Calculated properties

According to r2SCAN, TaWSi4 (Cmmm) has an average DOS within approximately ±0.4 eV of the Fermi level of 0.239 states/eV per atom.
At the PBE level, a sheet of orthorhombic GeS (Pnma) (1 layer) shows an electron band mass of 0.29 m0.
At the PBEsol level, a 2D sheet of Bi3SbO2S4 (remark: doubtful) shows an ionization potential of 5.36 eV.
According to PBE, the (110) surface of MgCO3 (Pnma) (9.4 Å film) has an ionization potential of 6.55 eV.
At the PBE level, the (010) surface of CdZnO2 (Cm) (3.4 Å film) shows an average nearest-neighbor distance of 1.926 Å, a vertical distance between the film's topmost and bottommost nuclei of 3.176 Å and a shortest nearest-neighbor distance of 1.849 Å.
According to PBE+D3(BJ), a 2D sheet of YMoSe3 (P3m1) (layer number N = 1) has a cleavage energy of 0.52 J/m^2.
At the PBE+D3(BJ) level, a 2D sheet of 24H-CdI2 (4 monolayers) shows a hole effective mass mh* harmonically averaged over directions of 0.621 m0.
According to LDA, In3AlGa2N6 (P31m) has a highest Γ-point phonon frequency of the simulation cell of 712.5 cm-1 and an E_mix (ref. InAlN2 and InGaN2, both P3m1) of -0.554 meV per atom.